Calculated properties

freestanding (100)-oriented antipolar Pbca HfO2 thin film with a thickness of 6 cation layers, planes indexed in a 10.0 × 5.2 × 5.0 Å lattice, strained by +1.5% along both in-plane axes, bare surfaces
functional: LDA on r2SCAN+rVV10 geometries
remark: not checked against measurements
bulk energy difference ΔE (equally strained parent crystal minus unstrained monoclinic P21/c): 68.6 meV per cation

CH2CH2CH2C* → CHCH2CH2C* + H* on Ir(211)
functional: optB88-vdW//rev-vdW-DF2
remark: not checked against measurements
reaction energy relative to isolated adsorbed species, without coadsorbate interactions: -0.38 eV

Si substituting for Al paired with C substituting for N at the 180° domain wall on (21-30) in wurtzite AlN, IDB* wall with one kink per 2.5 unit cells, moving by kink propagation, q = 0, defect sites (0.333, 0.667, 0) and (-0.333, 0.333, 0) in the non-polar parent cell, wall area per defect 82 Å²
functional: r2SCAN on r2SCAN+rVV10 geometries
remark: not checked against measurements
highest overall energy barrier for domain-wall motion past the defect in the easier direction: 1.447 eV
largest overall uphill energy for the domain wall to get past the defect, harder of the two directions: 1.516 eV
domain-wall motion barrier without the defect, for the same wall area: 1.027 eV

bare Cu(100) following chlorine adsorption, 3.9 × 10¹⁴ cm⁻² Cl added, 1.01 nm² supercell
functional: r2SCAN+rVV10
remark: this method missed its lab check on level shifts
work function: 4.94 eV
Φ(modified) − Φ(unmodified): 0.34 eV

gaseous GeMe2(SiH3), name: dimethyl(silyl)germanium
functional: CCSD(T)//ωB97X-D3(BJ)
remark: not checked against measurements
IP_vert: 7.37 eV
adiabatic ionization energy (AIE): 6.54 eV
E(neutral) − E(anion) with both at the neutral equilibrium geometry: 0.91 eV
EA_ad: 1.66 eV
anion VDE: 2.27 eV

cubic BAs [F-43m], As on B's site, in its lowest form at each charge
functional: HSE06
remark: not checked against measurements
formation energy change ΔE_form of the defect in charge state 0 for a -1.5% hydrostatic change in cell volume: 245 meV
formation energy change ΔE_form of the defect in charge state 0 for a +1.5% hydrostatic change in cell volume: -240 meV
change in defect formation energy at -2% biaxial strain in the (001) plane for charge state 0: 456 meV
change in defect formation energy at +2% biaxial strain in the (001) plane for charge state 0: -530 meV
ΔEf (q = 0) at -1% strain under uniaxial stress along [110]: 99 meV
ΔEf (q = 0) at +1% strain under uniaxial stress along [110]: -156 meV

Ni2Al3 [P-3m1, #164], migration of the O interstitial
functional: PBEsol on rescaled r2SCAN geometries
remark: not checked against measurements; a lower path may have been missed; reaching this path from the most stable site may cost more
migration barrier for 3D diffusion without ZPE correction: 3.21 eV
activation energy for three-dimensional migration including r2SCAN zero-point energy: 3.22 eV

(001)Si/Si4O5N2 structure, O atom (bonded to 2 Si at 1.63 to 1.64 Å with an angle of 139°; 2.6 Å from the defect's centre; 1.4 Å into the amorphous Si4O5N2 from the interface) at an O vacancy (charge 0; 1.3 Å into the amorphous Si4O5N2 from the interface) in a stack
functional: r2SCAN ΔSCF on HSE06 geometries
remark: atoms' shifts narrowly missed their lab check; one small model of the interface
O 1s binding energy shift with respect to the same atom without the defect: -0.28 eV

Si, N_Si defect, ground-state configuration in each charge state
functional: HSE06
algebraically smallest eigenvalue of Pij, the elastic dipole tensor, in the 0 charge state (positive if the crystal expands): -17.3 eV
intermediate eigenvalue of the elastic dipole tensor in charge state 0 (positive for lattice expansion): -17.3 eV
maximum eigenvalue of the elastic dipole tensor Pij for q = 0 (positive = expansive): -0.2 eV

gas-phase fragmentation of the SiH2FBr⁻ anion to SiH2F⁻ and atomic bromine
functional: ωB97M-V//ωB97X-D3(BJ)
remark: not checked against measurements
0 K dissociation energy: 2.64 eV

gas-phase dissociative ionization e⁻ + Ta(NtBu)Cl → Ta(NtBu)⁺ + Cl + 2 e⁻
functional: ωB97M-V//ωB97X-D3(BJ)
remark: not checked against measurements; spin-contaminated; a ground state's spin is unsure
Eth (thermochemical, 0 K): 11.41 eV

In-Ga-Zn oxide (amorphous, 5:1:6 metal atomic ratio), O atom (neighbours Ga at 1.96 Å (which has 4 O), Zn at 2.00 Å (4 O), In at 2.23 Å (6 O); H at 1.94 Å; 1.94 Å from the defect) with the most spin in its sphere at interstitial H (charge 0; as H on metal; nearest metals Ga at 1.8 Å, Zn at 2.6 Å, Zn at 2.7 Å, Ga at 2.7 Å and In at 3.1 Å)
functional: HSE06 on r2SCAN geometries
remark: a learned potential made the glass; this form is never the stable one in HSE06
s-like net spin within the atom's PAW radius: 0.011 electrons
p-projected spin density integrated over the atomic PAW sphere: 0.308 electrons

Ga-Zn-O in the amorphous phase (Ga:Zn at. ratio 1:1), O atom (neighbours Ga at 1.82 Å (which has 3 O), Ga at 1.86 Å (4 O), Zn at 2.00 Å (4 O); 2.88 Å from the defect) at an O vacancy holding one H (charge 0; as H on metal; the missing O was bonded to 1 Ga and 2 Zn; nearest metals Zn at 1.5 Å, Zn at 2.1 Å, Ga at 2.7 Å, Ga at 3.0 Å and Ga at 3.4 Å)
functional: HSE06 on r2SCAN geometries
remark: not checked against measurements; a learned potential made the glass; this form is never the stable one in HSE06
isotropic hyperfine interaction constant of the ¹⁷O nucleus: -47.8 MHz
principal ¹⁷O hyperfine coupling constant of smallest magnitude: -32.0 MHz
¹⁷O hyperfine tensor eigenvalue of second-largest magnitude: -32.1 MHz
¹⁷O hyperfine principal value (largest in magnitude): -79.2 MHz

am-InGaZnO4, O atom (bonded to 3 In and 1 Ga at 2.11 to 2.25 Å), defect-free, melt-quenched sample 3
functional: LAK on r2SCAN geometries
remark: such values missed their lab check; a learned potential made the glass
¹⁷O quadrupole coupling constant (C_Q): -2.14 MHz

C2H6* → 2 CH3* on Al/Sc-terminated Al3Sc(111)
functional: RPBE//rev-vdW-DF2
remark: the reactant is unbound in this method, so this means little
activation energy from the adsorbed reactant: 2.65 eV

ScSi(010) slab with one I atom substituted at the Si site 0.4 Å below its Sc-terminated surface, axes c < a < b, I relaxes off the site
functional: BEEF-vdW on rescaled rev-vdW-DF2 geometries
remark: the same calculation in rev-vdW-DF2 missed its lab check on pure metals; run without spin, though it may be magnetic
formation energy of substitutional I on the Si site relative to HI(g) − 1/2 H2(g) and Si(s): -1.47 eV
solute segregation energy (zero at the corresponding site 5.4 Å deep, negative where this site is more stable): -3.84 eV